Simulation summary

* SrGeSeO6 in P312, calculated at 300 K: r2SCAN intragranular κ_lat along the a axis (grain size 100 nm) 9.2 W/(m·K), lattice thermal conductivity along the b axis within a single 100 nm grain 9.2 W/(m·K), lattice contribution to the thermal conductivity along c within one grain of size 100 nm 4.0 W/(m·K)
* Ba7Pt(BO3)6 in R-3, calculated at 300 K: r2SCAN intragranular κ_lat along the a axis (grain size 100 nm) 1.1 W/(m·K), lattice thermal conductivity along the b axis within a single 100 nm grain 1.1 W/(m·K), lattice contribution to the thermal conductivity along c within one grain of size 100 nm 1.3 W/(m·K)
* Ag2BeSnS4 in I-42m, calculated at 300 K: r2SCAN intragranular κ_lat along the a axis (grain size 100 nm) 1.1 W/(m·K), lattice thermal conductivity along the b axis within a single 100 nm grain 1.1 W/(m·K), lattice contribution to the thermal conductivity along c within one grain of size 100 nm 0.55 W/(m·K)
* SnSe2 in R-3m, calculated at 300 K: r2SCAN+rVV10 intragranular κ_lat along the a axis (grain size 100 nm) 6.7 W/(m·K), lattice thermal conductivity along the b axis within a single 100 nm grain 6.7 W/(m·K), lattice contribution to the thermal conductivity along c within one grain of size 100 nm 0.71 W/(m·K)
* Cu3TaTe3Se in R3m, at 600 K: r2SCAN+rVV10 intragranular κ_lat along the a axis (grain size 100 nm) 1.5 W/(m·K), lattice thermal conductivity along the b axis within a single 100 nm grain 1.5 W/(m·K), lattice contribution to the thermal conductivity along c within one grain of size 100 nm 1.4 W/(m·K)
* Sr3Al2O6 in I4/mmm, calculated at 300 K: r2SCAN intragranular κ_lat along the a axis (grain size 100 nm) 7.8 W/(m·K), lattice thermal conductivity along the b axis within a single 100 nm grain 7.8 W/(m·K), lattice contribution to the thermal conductivity along c within one grain of size 100 nm 3.8 W/(m·K)
* alpha-Ce2S3 in Pnma, at 600 K: r2SCAN intragranular κ_lat along the a axis (grain size 100 nm) 0.93 W/(m·K), lattice thermal conductivity along the b axis within a single 100 nm grain 1.5 W/(m·K), lattice contribution to the thermal conductivity along c within one grain of size 100 nm 0.85 W/(m·K)
* InCrSbO6 in P42nm, at 300 K: r2SCAN+U intragranular κ_lat along the a axis (grain size 100 nm) 8.5 W/(m·K), lattice thermal conductivity along the b axis within a single 100 nm grain 8.5 W/(m·K), lattice contribution to the thermal conductivity along c within one grain of size 100 nm 7.0 W/(m·K)
* BaLu2O4 in Pnma, calculated at 600 K: r2SCAN intragranular κ_lat along the a axis (grain size 100 nm) 2.1 W/(m·K), lattice thermal conductivity along the b axis within a single 100 nm grain 4.3 W/(m·K), lattice contribution to the thermal conductivity along c within one grain of size 100 nm 1.9 W/(m·K)
* CuAlF6 in R-3, calculated at 600 K: r2SCAN intragranular κ_lat along the a axis (grain size 100 nm) 5.4 W/(m·K), lattice thermal conductivity along the b axis within a single 100 nm grain 5.4 W/(m·K), lattice contribution to the thermal conductivity along c within one grain of size 100 nm 7.4 W/(m·K)
* In2WO6 in P42/mnm, calculated at 300 K: r2SCAN intragranular κ_lat along the a axis (grain size 100 nm) 7.5 W/(m·K), lattice thermal conductivity along the b axis within a single 100 nm grain 7.5 W/(m·K), lattice contribution to the thermal conductivity along c within one grain of size 100 nm 6.8 W/(m·K)
* KScS2 in R-3m, calculated at 600 K: r2SCAN intragranular κ_lat along the a axis (grain size 100 nm) 2.9 W/(m·K), lattice thermal conductivity along the b axis within a single 100 nm grain 2.9 W/(m·K), lattice contribution to the thermal conductivity along c within one grain of size 100 nm 1.6 W/(m·K)